First-principles data

## ordered KAuSe$_{0.75}$S$_{0.25}$ (space group Pm, no. 6)
WC results
remark: doubtful: it includes the strain energy of another functional's geometry
KAuS–KAuSe mixing energy (Pnma endmembers as reference): 1.005 meV/atom